Calculated properties

Compound & System & Functional & Remark & Result \\
\hline
β-Ga2O3 (C2/m) with substitutional B_Ga at a concentration of 1.6×10²¹ cm⁻³ (4.17% of Ga sites) & neutral dopants periodically arranged on Cs sites with 4-fold oxygen coordination, undoped lattice constants from r2SCAN, SOC omitted & TASK on r2SCAN geometries & not checked against measurements; another form is close in energy, and other methods may prefer it & impurity scattering potential for electrons (rms matrix element times cell volume) at q = 0.67 Å⁻¹ and 1.21 eV from the conduction band edge 72 eV Å³ \\
Rh(acac)3* → Rh(acac)2* + acac* on O-precovered Rh(111) (5.1 O/nm²) & 1.57 nm² cell, acac: acetylacetonate & rev-vdW-DF2 & this method missed its lab check on clean surfaces' barriers; DFT didn't follow the whole path & forward barrier Ea,fwd, referenced to the adsorbed reactant 1.13 eV \\
gaseous SeOCl2 & name: dichlorooxoselenium & r2SCAN-D4//ωB97X-D3(BJ) & not checked against measurements & vertical ionization energy 10.93 eV; AIE 10.76 eV; E(neutral) − E(anion) with both at the neutral equilibrium geometry 0.93 eV; anion VDE 4.14 eV \\
CF3/W(110) & - & r2SCAN+rVV10//rev-vdW-DF2 & the same calculation in rev-vdW-DF2 missed its lab check; some starts fell apart, so it may be short-lived & E_f [HF(g)/CH4(g)/H2(g) reference] 1.80 eV \\
Σ55 (756)[11-2] symmetric tilt grain boundary in fcc Ir & - & r2SCAN + Landauer transport & this method missed its lab check & area-normalized resistance 0.464 fΩ m²; mean electron reflection probability 47.1 %; conductance per area from the Landauer formula 1.014 ×10¹⁵ S/m² \\
C_i (intralayer) in free-standing monolayer 1T-HfS2 & - & rev-vdW-DF2 & the same atoms are lower as another defect; not checked against measurements & binding energy of the free neutral atom to the sheet (positive if bound) 3.91 eV \\
a-In-Zn-O (cation ratio In:Zn = 1:1) & O atom (bonded to 3 In; 2.67 Å from the defect) at an O vacancy (charge +2; the missing O was bonded to 4 In; nearest metals In at 2.1 Å, In at 2.3 Å, In at 2.6 Å, In at 2.7 Å and Zn at 3.0 Å) & r2SCAN & such values missed their lab check; a learned potential made the glass; includes a lasting rearrangement of the glass & ¹⁷O quadrupole coupling constant (C_Q) 4.43 MHz; quadrupolar asymmetry parameter ηQ 0.13 \\
single Co adatom on Cl-terminated Si(111) (one Cl per surface Si atom) & - & r2SCAN+rVV10 & this method missed its lab check on metal adatoms; the adatom is metastable, as it's lower once it enters or rearranges the surface; it lies within the top layers, so is no ordinary adatom; may depend on the cell and k-mesh & adatom adsorption energy, E_ads = E(slab+atom) − E(slab) − E(atom) -3.155 eV \\